Computed values

With DFT (r2SCAN), we obtain for Ba₃CaCuSi₆O₁₇ [No. 40] a magnetisation of 0.028 T. Calculations on La₂Ni₇Al₁₂ [No. 174] with DFT (r2SCAN) yield a colour CIELAB (L*) of 77, a colour CIELAB (a*) of 1, a colour CIELAB (b*) of -3 and a colour CIELAB (C*) of 3. Calculations on Mo₉Ni₇P₆ [No. 2] with DFT (r2SCAN) yield a mean Bader charge (Mo) of 0.71 e, a mean Bader charge (Ni) of -0.12 e and a mean Bader charge (P) of -0.92 e. With DFT (r2SCAN), we obtain for LaYCo₄P₄ [No. 123] a nearest neighbours (Co–P) of 2.21 Å, a nearest neighbours (Y–P) of 2.98 Å and a nearest neighbours (La–P) of 3.15 Å. Calculations on ZrNbN [No. 129] with DFT (r2SCAN) yield a shear modulus of 105 GPa, a Young's modulus of 271 GPa, a Poisson ratio of 0.28, a density of 7.58 g/cm³, a hydrostatic bulk modulus of 208 GPa and a universal anisotropy index of 0.10. With hybrid DFT (HSE06), we obtain for MgMn2F6 [P42/mnm] a computed least direct gap of 5.40 eV. Calculations on RbEuP4O12 [P21/c] with DFT (r2SCAN) yield an electron density of states mass of 18 m_e, an effective density of conduction states at 300 K of 1.9e+21 per cm³, a distance to the next conduction band of its spin of 0.00 eV, a distance to the conduction bottom of the other spin of 3.79 eV, a hole mass of 37 m_e and a hole density of states mass of 9.9 m_e. With DFT (r2SCAN), we obtain for Mn₃CoSi [No. 198] a states at the Fermi level per eV per atom of its element (Mn 3d) of 0.48, a states at the Fermi level per eV per atom of its element (Co 3d) of 0.52 and a states at the Fermi level per eV per atom of its element (Si 3p) of 0.16. Calculations on Zr₄W₂Al₃C₃ [No. 15] with DFT (r2SCAN) yield a plasma frequency of 2.47 eV, a rms Fermi velocity of 3.34 ×10⁵ m/s, a resistivity times mean free path of 29.2 ×10⁻¹⁶ Ω m², a lowest plasma frequency of 1.75 eV, a highest plasma frequency of 2.96 eV and a resistivity times mean free path along best axis of 21.2 ×10⁻¹⁶ Ω m². With r2SCAN+U, we obtain for PaHfMoO₆ [No. 163] a nearest neighbours (Hf–O) of 2.09 Å, a nearest neighbours (Mo–O) of 2.19 Å and a nearest neighbours (Pa–O) of 2.19 Å. With r2SCAN+rVV10, we obtain for K₂TlInBr₆ [No. 146] a hole mass (in the ab plane) of 1.8 m_e and a hole mass (along c) of 1.4 m_e. With DFT (r2SCAN), we obtain for Ca₆IrAg₅ [No. 65] a volume of 23.9 Å³/atom. With r2SCAN+rVV10, we obtain for TlSrAsS4 [P21/m] an electron density of states mass of 0.94 m_e, an effective density of conduction states at 300 K of 2.3e+19 per cm³, a distance to the next conduction band of 0.28 eV, a hole mass of 0.95 m_e, a hole density of states mass of 1.5 m_e and an effective density of valence states at 300 K of 4.6e+19 per cm³. Calculations on BiFe(AsO₄)₂ [No. 119] with hybrid DFT (HSE06) yield a computed least direct gap of 1.62 eV and a computed band gap with spin-orbit coupling of 1.57 eV. Calculations on recoil-free γ-ray resonance absorption by tin-119 in CaAu₂Sn₃ [No. 12] with DFT (r2SCAN) yield a mean isomer shift against CaSnO3 or SnO2 of 2.35 mm/s. With r2SCAN+rVV10, we obtain for C₅H₁₂Cl₂N₄OZn [No. 2] a formation energy of -0.35 eV/atom. With DFT (r2SCAN), we obtain for BaLa₂Zn₆ [No. 191] a width of hyperbolic range of 0.00 eV and a mean interband ε2 from 800 to 2500 nm of 39. With r2SCAN+U+rVV10, we obtain for LiTl₂VBr₆ [No. 2] a computed band gap of 1.41 eV. Calculations on BaAg₂Ga₅ [No. 71] with DFT (r2SCAN) yield a reflectance (450 nm) of 67 %, a reflectance (550 nm) of 67 %, a reflectance (633 nm) of 67 % and a reflectance (650 nm) of 67 %. Calculations on β-Cu₂As₂O₇ with hybrid DFT (HSE06) yield a computed band gap of 3.37 eV. With DFT (r2SCAN), we obtain for BiAsO4 [P21/c] an electron density of states mass of 1.2 m_e, an effective density of conduction states at 300 K of 3.3e+19 per cm³, a distance to the next conduction band of 0.00 eV, a hole mass of 2.6 m_e, a hole density of states mass of 3.7 m_e and an effective density of valence states at 300 K of 1.8e+20 per cm³. Calculations on CuHfSnS4 [Imma] with hybrid DFT (HSE06) yield a computed band gap of 0.00 eV. Calculations on Ca₃La₂YTe₆ [No. 12] with r2SCAN+rVV10 yield a states at the Fermi level of 0.43 per eV per atom. Calculations on Ta8Fe [I4/mmm] with DFT (r2SCAN) yield a sizes of spin moments (with spin-orbit coupling, Fe) of 1.80 μB. Calculations on PbMgI₄ [No. 12] with r2SCAN+rVV10 shifted to the HSE06 gap yield a refractive index at 589 nm (at 17° from a) of 2.34, a refractive index at 589 nm (along b) of 2.42 and a refractive index at 589 nm (at 11° from c) of 2.51. With DFT (r2SCAN), we obtain for RaPdPoO₆ [No. 149] an energy above hull of 5 meV/atom, a cohesive energy of 4.00 eV/atom, a density of 7.03 g/cm³ and a formation energy with spin-orbit coupling of -1.176 eV/atom. Calculations on NbF₅ [No. 26] with r2SCAN+rVV10 yield an electron effective mass of 5.80 m_e. With r2SCAN+rVV10, we obtain for Ba4La3YTe8 [R-3m] a reflectance (450 nm) of 21 %, a reflectance (550 nm) of 11 %, a reflectance (633 nm) of 9 % and a reflectance (650 nm) of 9 %. Calculations on Rb₂Y₂UTe₆ [No. 12] with r2SCAN+rVV10 yield a hole mass (along b) of 5.3 m_e, a hole mass (at 4° from the normal to the bc plane) of 9.2 m_e and a hole mass (at 4° from c) of 24 m_e. With r2SCAN+rVV10, we obtain for TmBr₂F [No. 71] a formation energy of -2.92 eV/atom. Calculations on EuTiO₃Cl [No. 12] with DFT (r2SCAN) yield an elastic constant (C46) of 3.2 GPa. Calculations on delafossite CoPdO2 [R-3m] with r2SCAN+U yield a reflectance (450 nm) of 40 %, a reflectance (550 nm) of 33 %, a reflectance (633 nm) of 35 % and a reflectance (650 nm) of 36 %.